Calculated properties

Within r²SCAN, Ni substituting for Ta (Ni_Ta) in theta-TaN in P-6m2 (sublattice concentration 1/18) is found to have a unit-cell edge length a of 2.935 Å, a cell length c of 2.867 Å, an avg. dopant–NN distance (6 neighbors) of 2.319 Å and an atomic volume change ΔΩ/Ω0 of -0.656 %.
Within rev-vdW-DF2, a sheet of La2GeI2 in R-3m (2 layers) is found to have a mean distance to the closest neighbouring atom of 3.161 Å, a distance between the outermost atomic planes of 18.27 Å and an average layer spacing d_avg of 10.79 Å.
Hf2ZrS4Se2 in P3m1 was studied in HSE06+D3(BJ), where its calculated largest energy gap near the Fermi level equals 1.129 eV and its calculated E_gap (HOMO-LUMO) equals 1.129 eV.
Within r²SCAN+rVV10, a (11-20)-oriented LaPbSbO6 surface in P312 (film 5.5 angstroms in thickness) is found to have an electron affinity of 4.98 eV.
A neutral Sr vacancy (8-fold site) in Sr4Hf3TiO12 in P-1 (40-atom cell, from the pure elements) was studied in AM05 (remark: doubtful: it includes the strain energy of another functional's geometry), where its defect formation enthalpy ΔHf equals 8.75 eV.
Si substituting for Al (Si_Al) in Ga2AlNP2 in I-4m2 (sublattice concentration 1/5) was studied in HSE, where its calculated largest energy gap near the Fermi level equals 1.249 eV and its calculated E_gap (HOMO-LUMO) equals 0.000 eV.
Ag substituting for Pt (Ag_Pt) in Fe3Pt in R-3m (sublattice concentration 1/8) was studied in r²SCAN+rVV10, where its substitution energy E_sub equals 1.79 eV.
Within PET-OMat-S (machine-learned potential), Te substituting for As (Te_As) (site 1 of 3) in In2Ga4As5Sb in C2 (sublattice concentration 1/10) is found to have a substitution energy E_sub of 0.09 eV.
Within HSE, a neutral Fr vacancy in Fr2HCl in R-3m (28-atom cell) is found to have a calculated largest energy gap near the Fermi level of 3.628 eV, a calculated E_gap (HOMO-LUMO) of 0.000 eV, a total spin moment per cell of 1 μ_B and a max. atomic spin moment ms of 0.255 μ_B.
Within GGA-PBEsol, Cd2HgSe2Te in P3m1 (remark: without LO-TO splitting) is found to have a highest phonon wavenumber at q = 0 (without LO–TO splitting) of 178 cm-1.
Within MACE-MPA-0 (machine-learned potential), the (110) surface of MgHf4Zr5 in P4/mmm (8.9 Å film) is found to have an E_surf of 1.40 J m-2.
Within OFR2, PtPd3Ni4Si8 in Pm is found to have a N(E) within ~0.4 eV of EF of 0.273 states/eV per atom.
Within HSE, a (010)-oriented Na2CrF4 surface in P2_1/c (film 18.7 angstroms in thickness) is found to have a VBM depth below vacuum of 4.28 eV.
Within WC, CdMg2S2Se in Cm is found to have a calculated band gap of 1.62 eV.
In substituting for Si (site 1 of 3) in Y2FePt3Si4 in C222 (1 in 12) was studied in PET-OMat-S (machine-learned potential), where its substitution energy E_sub equals 1.26 eV.
Within HSE, Zr3Pt2NiAl3 in P-62m is found to have a calculated band gap of 0.00 eV.
Within r²SCAN, CaRuNiSi2 in I-4m2 is found to have a N(E) within ~0.2 eV of EF of 0.338 states/eV per atom.
a (11-20)-oriented AlBNP surface in P3m1 (film 7.9 angstroms in thickness) was studied in HSE, where its calculated minimum direct energy gap equals 2.597 eV.
a (001)-oriented Ni8Sn2Sb surface in Immm (film 16.4 angstroms in thickness) was studied in r²SCAN+rVV10, where its N(E) within ~0.2 eV of EF equals 0.737 states/eV per atom.
a (001)-oriented RbTiSe2 surface in C2/c (film 11.0 angstroms in thickness) was studied in HSE, where its mean distance to the closest neighbouring atom equals 2.694 Å, its film thickness (nucleus to nucleus) equals 9.704 Å and its shortest interatomic distance d_min equals 2.302 Å.
Cs2NiBi2 in Cmcm was studied in r²SCAN, where its atomic volume equals 39.9 Å³ per atom.
Within DFT-LDA, a (100)-oriented Ag3AsS4 surface in Pmn2_1 (film 7.7 angstroms in thickness) is found to have an electron affinity of 4.60 eV.
Within WC, the (001) surface of Ti5Mo in P-1 (6.6 Å film) is found to have a N(E) within ~0.2 eV of EF of 1.890 states/eV per atom.
a (010)-oriented YTaIr2Sb2 surface in Pmn2_1 (film 9.0 angstroms in thickness) was studied in HSE, where its calculated minimum direct energy gap equals 0.306 eV.
As substituting for O (As_O) (2-fold site) in InVO4-V (sublattice concentration 1/16) was studied in r²SCAN (remark: doubtful), where its calculated largest energy gap near the Fermi level equals 0.762 eV.
a (110)-oriented Sc5ZrAu4 surface in P4/mmm (film 9.3 angstroms in thickness) was studied in r²SCAN+D3(BJ), where its E_surf equals 1.52 J m-2.
Neutral antisite In on the Rh sublattice (In_Rh) in Rh2NiInB in P4/mmm (supercell size: 30 atoms) was studied in r²SCAN+rVV10, where its N(E) within ~0.4 eV of EF equals 0.408 states/eV per atom.
Within SevenNet-l3i5 (machine-learned potential), Mg4Ag3Al in P4/mmm (remark: doubtful: it relaxed to a cell whose proportions differ from the given one's by over 8%) is found to have an atomic volume of 18.7 Å³ per atom.
a (001)-oriented spinel MnO2 surface (film 8.0 angstroms in thickness) was studied in r²SCAN+rVV10 (remark: not the ground state), where its E_surf equals 1.43 J m-2.
Neutral antisite Ge on the Mn sublattice (Ge_Mn) (next to 3 Al, 2 Ge and 7 Mn) in Mn4AlGe in Pmc2_1 (pure-element reservoirs, 24-atom supercell) was studied in r²SCAN, where its defect formation enthalpy ΔHf equals 0.67 eV.
Within HSE, In5Al2Sb7 in Cm is found to have a calculated largest energy gap near the Fermi level of 0.708 eV and a calculated E_gap (HOMO-LUMO) of 0.708 eV.
Within HSE, a (001)-oriented ZnSb2 surface in P2_1/c (film 8.6 angstroms in thickness) is found to have a VBM depth below vacuum of 4.83 eV.